the YSiO(112̄0) surface (R3̄m, #166) (9.4 Å film) was studied in DFT (r2SCAN), where its E_vac − EF equals 3.4 eV.
The (100) surface of Pt2GeBi (Pbcm) (7.8 Å film) was studied in r2SCAN+SOC, where its E_vac − EF equals 4.2 eV.